Simulation summary

Within ωB97M-V/SMD//B3LYP-D4 with no outer waters, aqueous [Mg(C5H7O2)(OH)(H2O)3] (octahedral, singlet, ligand bound by 2 carbonyl O; ligand, in any protonation state: acetylacetonate) is found to have a lowest Wiberg bond order from Mg to the ligand's carbonyl O of 0.10, a highest Wiberg bond order from Mg to the ligand's carbonyl O of 0.11, a Wiberg bond order from Mg to hydroxide of 0.14 and a Wiberg bond order from Mg to water of 0.08.
The reaction O-H* + MgCp2 → O-Mg(C5H5)* + CpH (first ligand exchange) on hydroxylated wurtzite ZnO(10-10) with 3.0 singly coordinated (terminal) OH, 3.0 bridging OH and 3.0 H2O per nm² (cell cross-section 1.34 nm² parallel to the surface) was studied in HSE06-D3(BJ)//r²SCAN+rVV10 (remark: not checked against measurements), where its reaction energy (from the separated reactants to the separated products, at the best site found) equals -1.35 eV.
A surface O atom (bonded to 2 Hf, and to B of the adsorbate; 0.2 Å above the adsorbate-free surface's top heavy atom) beside reacted B2H6 (split into BH2 (on Hf and O) and BH4 (on Hf)) on clean monoclinic HfO2(001) slab (adsorbed at a surface density of 0.95 × 10¹⁴ per cm²) was studied in HSE06 ΔSCF on r²SCAN+rVV10 geometries (remark: its lab check passed, but had no case like this; the surface is metastable, as it has a lower form; other products may be lower), where its core-level O 1s binding energy (from the vacuum level of the adsorbate-free surface, calibrated to one measured line) equals 537.54 eV and its core-level O 1s binding-energy shift (relative to the substrate's own line) equals 1.50 eV.
Within r²SCAN ΔSCF on r²SCAN+rVV10 geometries, a C atom (bonded to 2 H, N and C; C-N 1.46 Å, C-C 1.53 Å; one of 3 alike) of intact adsorbed Hf(NEtMe)4 on (0001) face of ruthenium with 25% of its hcp hollows filled by oxygen in a 2×2 superstructure (adsorbed at a surface density of 0.57 × 10¹⁴ per cm²) (remark: not checked against measurements) is found to have an initial-state part of the C 1s shift (relative to C bonded to 2 H, N and C in gaseous Hf(NEtMe)4, after adding the adsorbate-free surface's work function) of 1.77 eV.